Calculated properties

- Ge(100)-(2×1), with one OH and one H on each dimer, and every OH on the same side of the row, band of the Ge-O stretch of O bonded to Ge and Hf (mixed with the Hf-O stretch of O bonded to Ge and Hf; the higher in wavenumber of 2 such; one mode per cell) at the reacting site after the step O-H* + Hf(NMe2)4 → O-Hf(NMe2)3* + HNMe2, 1.3 nm² cell: PBEsol (remark: not checked against measurements; the product may have lower forms) infrared intensity (per cell, field normal to the surface) 230 km/mol
- adsorbate-free Si(001)-(2x1), band of the Si-H stretch of SiH bonded to Ge and two Si (one mode per cell) at the reacting site after the step Si2H6(g) → Si2H5* + H* (at the two atoms of one dimer (bare Si and bare Ge)), in-plane cell area of 2.4 nm²: r2SCAN+rVV10 (remark: not checked against measurements; this method's intensities are noisy on Si and Ge, and weak ones by twofold or more; the product may have lower forms) infrared intensity (per cell, field normal to the surface) 9.8 km/mol
- hydroxylated m-HfO₂(-111) with 2.3 terminal and 2.3 bridging OH groups per nm², band of the skeletal bend at N bonded to two C, Hf and Si (mixed with the skeletal bend at Si bonded to two C, N and O; one mode per cell) at the reacting site after the step O-H* + SiMe2(NMe2)2 → O-SiMe2(NMe2)* + HNMe2, in-plane cell area of 1.3 nm²: rev-vdW-DF2 (remark: not checked against measurements; the product may have lower forms) infrared intensity (per cell, field normal to the surface) 0.4 km/mol
- a-SiO₂ with 4.1 surface OH sites per nm², band of the symmetric Si-C stretch of CH3 bonded to Si (mixed with the motion of the slab's own bonds; one mode per cell) at the reacting site before the step O-H* + O-SiMe2(NMe2)* → (O)2SiMe2* + HNMe2 (earlier: SiMe2(NMe2)2 binds at O-H and loses NMe2 as HNMe2), in-plane cell area of 1.5 nm²: PBEsol (remark: not checked against measurements; one small patch, and a learned potential made the glass; less sure, as it couples to atoms that were held; rough, from few k-points) infrared intensity (per cell, summed over both in-plane directions) 140 km/mol
- (0001)-oriented β-Si₃N₄ with 6.0 NH₂ and 6.0 NH surface species per nm², band of the Si-C stretch of CH2 bonded to C and Si (mixed with the skeletal bend at Si bonded to C, two Cl and N; 2 modes per cell) at the reacting site after the step N-H* + Si(nPr)Cl3 → N-Si(nPr)Cl2* + HCl, in-plane cell area of 1.5 nm²: PBEsol (remark: not checked against measurements; the product may have lower forms; rough, from few k-points) infrared intensity (per cell, summed over both in-plane directions) 130 km/mol
- fluorinated α-Al2O3(0001), with 15.3 bridging F per nm², band of the antisymmetric Al-F stretch of F bonded to two Al (mixed with the skeletal bend at Al bonded to three F and three O; the higher in wavenumber of 2 such; one mode per cell), in-plane cell area of 1.4 nm²: r2SCAN+rVV10 (remark: not checked against measurements) infrared intensity (per cell, field normal to the surface) 65 km/mol
- clean GaN(0001)-2×2 with Ga adatoms, band of the symmetric stretch of H bonded to two Ga (mixed with the antisymmetric stretch of H bonded to two Ga; one mode per cell) at the reacting site after the step H2(g) → H* + H* (at an adatom and the nearest rest atom (bare Ga and bare Ga)), in-plane cell area of 1.0 nm²: r2SCAN+rVV10 (remark: not checked against measurements; the product may have lower forms) infrared intensity (per cell, field normal to the surface) 0.9 km/mol
- clean Si0.25Ge0.75(001)-2×1, band of the Si-Ge stretch of GeH3 bonded to Si (mixed with the motion of the slab's own bonds; one mode per cell) at the reacting site after the step GeH4(g) → GeH3* + H* (at the two atoms of one dimer (bare Si and bare Si)), 2.5 nm² cell: r2SCAN+rVV10 (remark: not checked against measurements; this method's intensities are noisy on Si and Ge, and weak ones by twofold or more; the product may have lower forms) infrared intensity (per cell, field normal to the surface) 0.2 km/mol